| crystal | space group | system | theory | remark | result |
|---|---|---|---|---|---|
| indium-doped Hf₀.₅Zr₀.₅O₂, monoclinic P21/c polymorph, 18.8% cation-site substitution, 4.69% of O sites vacant as compensation | - | fully relaxed Hf₁₃Zr₁₃In₆O₆₁ supercell, one special quasi-random structure | DFT (PBEsol) | not checked against measurements | smallest pseudocubic lattice constant 5.163 Å; pseudocubic lattice parameter b_pc, with a_pc ≤ b_pc ≤ c_pc 5.179 Å; pseudocubic long-axis length 5.309 Å |
| aqueous conversion of [Ta(C3H7NO2)(OH)5] (octahedral, singlet, ligand bound by 1 carboxyl O, protonated at amine N) to [TaO(C3H7NO2)(OH)3(H2O)] (octahedral, singlet, ligand bound by 1 carboxyl O, protonated at amine N) | - | balanced by liquid water; ligand, in any protonation state: β-alaninate | PBE0-D3(BJ)/SMD//B3LYP-D4 with no outer waters | not checked against measurements | standard Gibbs energy change at 25 °C 2.7 kJ/mol |
| bare, unpassivated amorphous Al₂O₃ | - | surface Al atom (bonded to 3 O, and to Cl of the adsorbate; 0.1 Å below the adsorbate-free surface's top heavy atom) beside reacted HCl (split into Cl (on Al) and H (on O)), coverage = 0.90/nm2 | r2SCAN ΔSCF on r2SCAN+rVV10 geometries | its lab check passed, but had no case like this; one small patch, and a learned potential made the glass; other products may be lower | Al 2p3/2 binding energy shift relative to the substrate peak -0.08 eV; Al 2p3/2 XPS shift due to initial-state effects, measured from the substrate's own peak -0.35 eV; core-hole screening contribution to the Al 2p3/2 BE shift relative to the substrate signal 0.27 eV |
| clean (111) facet of Pt | - | reaction MoO2Cl2 → MoO2Cl* + Cl* at a full inhibitor layer of 3-hexyne (bound by hexyne → C6H9* + ½ H2; 3.0 per nm²), less one molecule per cell,, 1.67 nm² supercell | rev-vdW-DF2//r2SCAN+rVV10 | not checked against measurements; from a constrained structure, not a true saddle | apparent barrier (transition state vs. separated reactants) -0.93 eV; reaction barrier from the adsorbed state 0.19 eV; transition-state energy difference between the inhibited and uninhibited surfaces (inhibited − uninhibited, each at its best site) 0.16 eV |
| CoSi | P2₁3, cubic | Co–Si vacancy pair | DFT (r2SCAN) | not checked against measurements; uses lower magnetic states in which it wasn't relaxed | binding energy E_b (positive means attraction) for Si vacancy and Co vacancy 0.07 eV |
| IrCl(CO)₃ + Al → Ir(CO)₃ + AlCl (all species adsorbed on Al/Ir-terminated IrAl(110)) | - | - | harmonic transition-state theory on optB88-vdW//rev-vdW-DF2 | the same calculation in rev-vdW-DF2 missed its lab check on barriers; only an estimate, as no saddle converged | log10 of the forward rate constant in s⁻¹ at 200 °C, per site at unit coverages 13.0; log10 of the forward rate constant in s⁻¹ at 300 °C, per site at unit coverages 13.1; log10 of the forward rate constant in s⁻¹ at 400 °C, per site at unit coverages 13.1; log10 of the reverse rate coefficient in s⁻¹ per surface site at 300 °C, for unit coverages of the reacting species -2.9 |
| fcc Ir(100) substrate with a thin melt-and-quench TiN coating | - | areal atomic density of layer 44 nm⁻², 2 samples averaged, 118 Å² periodic surface cell | r2SCAN + Boltzmann transport | this method missed its lab check; a learned potential made the layer; so thin a layer can crystallize, which makes the result depend on the cell | surface diffuseness 1 − p (0 = fully specular) 0.684; resistivity increase due to surface scattering times film thickness, per surface, for thick films 5.07 μΩ cm nm |
| gas-phase reaction Ge(NMe2)2 → Ge(NMe2) + NMe2 | - | - | a collision-limit estimate on CCSD(T)//PBE0-D3(BJ) | not checked against measurements | log₁₀ of the upper-bound high-pressure-limit rate coefficient in s⁻¹ at 200 °C -12.0; log₁₀ of the upper-bound high-pressure-limit rate coefficient in s⁻¹ at 300 °C -6.5; log₁₀ of the upper-bound high-pressure-limit rate coefficient in s⁻¹ at 400 °C -2.7 |
| gaseous SO(OH)2 | - | name: sulfurous acid | CCSD(T)//ωB97X-D3(BJ) | - | first vertical ionization energy 11.20 eV; AIE 10.36 eV |
| beta-Si3N4 | P63/m | Hf on Si's site, neutral, 1e20 defects/cm³ | PBEsol (partly with r2SCAN force constants) + T-matrix and Boltzmann transport | the same calculation in r2SCAN missed its lab check; this method makes the pure crystal's conductivity far too high | avg. phonon-defect scattering rate (ΔM only, f = 2 THz) 7.8 ns⁻¹; avg. phonon-defect scattering rate (ΔM only, f = 3 THz) 94 ns⁻¹; avg. phonon-defect scattering rate (ΔM only, f = 4 THz) 390 ns⁻¹; avg. phonon-defect scattering rate (ΔM only, f = 6 THz) 130 ns⁻¹; avg. phonon-defect scattering rate (ΔM only, f = 8 THz) 79 ns⁻¹; avg. phonon-defect scattering rate (ΔM only, f = 12 THz) 66 ns⁻¹ |
| gaseous SnEtCl2 | - | name: dichloro(ethyl)tin | ωB97M-V//ωB97X-D3(BJ) | - | proportion of Sn 5p character in the vertically ionised molecular orbital 36 %; proportion of Cl 3p character in the vertically ionised molecular orbital 20 %; proportion of Sn 5s character in the vertically ionised molecular orbital 19 %; proportion of C 2p character in the vertically ionised molecular orbital 17 %; RMS radius of the orbital vacated by vertical ionization 2.1 Å |
| SiOCH(CH2N(CH3)2)(CH3) adsorbed on Ni/Si-terminated NiSi(010) (axes b < a < c) | - | - | rev-vdW-DF2 | - | oxygen–silicon bond length in the adsorbate 1.66 Å |
| free-standing 2H-MoSe₂ monolayer with an Ni interstitial inside the layer | - | - | r2SCAN+rVV10 | the same atoms are lower as another defect; not checked against measurements | neutral defect formation energy referenced to fcc Ni 2.32 eV |
| amorphous InGaZnO₄ | - | Ga atom (bonded to 5 O; 3.18 Å from the defect) at interstitial H (charge -1; as H on metal; nearest metals Ga at 1.6 Å, In at 2.5 Å, In at 2.8 Å, In at 3.1 Å and Ga at 3.2 Å) | HSE06 on r2SCAN geometries | such values missed their lab check; a learned potential made the glass; usually not the lowest form at this charge | NQCC C_Q for Ga-71 -6.5 MHz |
| α-SnO | P4/nmm, tetragonal | vanadium incorporated on the tin sublattice, chemical potentials referenced to the elemental phases | hybrid DFT (HSE06) | an unsure finite-size correction; a hybrid suits this metal reservoir poorly; not checked against measurements | formation energy with the Fermi level at midgap -1.59 eV; most stable charge state with the Fermi level at midgap 0.00 e; formation energy E_f of the defect with charge 0 for a Fermi level at the top of the valence band -1.59 eV |
| dissociative electron attachment to gas-phase CF producing C⁻ and F | - | - | ωB97M-V//ωB97X-D3(BJ) | not checked against measurements | 0 K thermochemical threshold energy 4.42 eV |
| monoclinic ZrO2 | P21/c | W on Zr's site, in its lowest form at each charge | DFT (r2SCAN) | the supercell may bias an open shell's anisotropy; not checked against measurements | dE_f/dε for biaxial strain in the (001) plane, tension positive, q = 0 49 meV/%; ∂E_form/∂ε for [100] uniaxial loading with free lateral relaxation, tensile strain positive, charge 0 8 meV/% |
| amorphous HfO₂ with 6.7 OH/nm² | - | reaction C3H7Cl2OSi* + H2O → C3H8Cl2OSi + OH* at a full inhibitor layer of trichloro(propyl)silane (bound by Si(nPr)Cl3 + H* → SiC3H7Cl2* + HCl; 2.5 per nm²), 1.19 nm² supercell | optB88-vdW//r2SCAN+rVV10 | r2SCAN+rVV10 missed its lab check on layers' densities and losses; one patch of a glass that a learned potential made | reaction barrier from the adsorbed state 0.97 eV; apparent barrier (transition state vs. separated reactants) 0.26 eV; ΔE_rxn (separated reactants → adsorbed products) 0.11 eV; net reaction energy with reactants and products at infinite separation 1.08 eV; ΔE_des (gaseous product) 0.97 eV |
| CHCHCHCHCHC* → CHCHCHCHC* + CH* on Al-terminated γ-TiAl(110) | - | - | harmonic transition-state theory on RPBE//rev-vdW-DF2 | - | log₁₀ of the forward rate constant k_f (s⁻¹) at 200 °C 5.7; log₁₀ of the forward rate constant k_f (s⁻¹) at 300 °C 6.9; log₁₀ of the forward rate constant k_f (s⁻¹) at 400 °C 7.9; log10 of the reverse rate coefficient in s⁻¹ per surface site at 300 °C, for unit coverages of the reacting species -0.8 |
| reaction B2* → 2 B* on Al-terminated RuAl(100) | - | - | rev-vdW-DF2 | not checked against measurements | ΔE_r (each adsorbed species calculated separately) 1.36 eV |
| gas-phase DI channel e⁻ + AsHF → 2e⁻ + AsF⁺ + H | - | - | PBE0-D3(BJ)//ωB97X-D3(BJ) | not checked against measurements | 0 K thermochemical threshold energy 12.12 eV |
| Ni₃Si | Pm3̄m, cubic | one N atom captured by the Si monovacancy, N adjacent to 1 Si and 4 Ni | DFT (r2SCAN) | - | partial charge on nitrogen from Bader analysis -1.42 e; N Bader volume 9.2 Å³ |
| Si-O bond breaking by HF (aqueous, SiO_xN_y cluster model Si(NH₂)(OH)₂-OSiH₃) | - | 3 additional explicit H₂O, etchant at 1 mol L⁻¹, alternative pathway (associative) rather than the lowest found | PBE0-D3(BJ)/SMD//B3LYP-D4 | this method missed its lab check | overall free-energy barrier ΔG‡ (25 °C, largest climb from the reactants or any earlier minimum) 80.3 kJ/mol |
| aqueous half-reaction [Ni(OH)3(H2O)3] + H⁺ + e⁻ ⇌ [Ni(OH)2(H2O)4] | - | - | ωB97M-V/SMD//B3LYP-D4 with 12 explicit outer waters | the method's mean absolute error on like measurements is 0.19 V | standard potential E° vs. SHE 2.12 V |